Within r2SCAN (Freysoldt), La-adjacent fourfold vacancy in the HfO2 lattice at a Δμ(O) of −3 eV is found to have a first-electron trap depth of 1.83 eV and a first-electron lattice relaxation energy E_rel of 0.998 eV.